{"formula": "K2AgVS4", "sg": "C2/c, #15", "case": "neutral vanadium-on-Ag antisite, 32-atom cell, from the pure elements", "xc": "r2SCAN+SOC", "remark": "doubtful: it includes the strain energy of another functional's geometry", "E_form [eV]": -1.6}